Simulation summary

When a Cl atom (in Cl2Nb; bonded to Nb, and to Mo of the surface; one of 2 alike) of reacted NbCl5 (split into Cl2Nb (on Mo) and 3 × Cl (on Mo)) on pristine Mo(110) (surface coverage 0.89 nm⁻²) is calculated with r2SCAN+rVV10 (remark: other products may be lower), the d(Cl–Nb) is 2.40 Å, the chlorine–molybdenum bond distance to the surface is 2.60 Å and the height above the topmost non-hydrogen atom of the adsorbate-free surface is 2.7 Å.